With HSE06 hybrid DFT, we obtain for Mg$_{2}$SnGeP$_{4}$ [I-4, No. 82] (carriers: electrons) a m$_{e}$* (HSE06, lightest direction) of 0.41 m₀, a maximum eigenvalue of the electron effective mass tensor at the HSE06 level of 0.49 m₀, an assured HSE06 electron DOS effective mass of 0.42 m₀, an electron complexity factor (HSE06) of 1.7, an assured N$_{v}$*K* for electrons (HSE06) of 1.1 and a smallest HSE06-calculated vertical energy difference between the electron band and the next band near the CB edge of 0.10 eV. Calculations on FeSi$_{2}$O$_{6}$ [C2/c, No. 15] (carriers: electrons) with HSE06 hybrid DFT (remark: without spin-orbit coupling) yield a m$_{e}$* (HSE06, lightest direction) of 18.24 m₀, an assured HSE06 electron DOS effective mass of 12.87 m₀, an electron complexity factor (HSE06) of 0.8, an assured N$_{v}$*K* for electrons (HSE06) of 0.8, a smallest HSE06-calculated vertical energy difference between the electron band and the next band near the CB edge of 0.00 eV and a min[E$_{CB2}$(k) − E$_{CB1}$(k)] for k near the CBM (HSE06, up to 5 eV) of 0.00 eV. With HSE06 hybrid DFT, we obtain for Ac$_{2}$NiMnO$_{6}$ (actinium nickel manganese oxide) [Fm-3m, No. 225] (carriers: electrons) (remark: without spin-orbit coupling) a m$_{e}$* (HSE06, lightest direction) of 0.69 m₀, a maximum eigenvalue of the electron effective mass tensor at the HSE06 level of 0.69 m₀, a HSE06 electron DOS mass of 0.92 m₀, an assured HSE06 electron DOS effective mass of 0.92 m₀, an electron complexity factor (HSE06) of 1.6 and an assured N$_{v}$*K* for electrons (HSE06) of 1.6.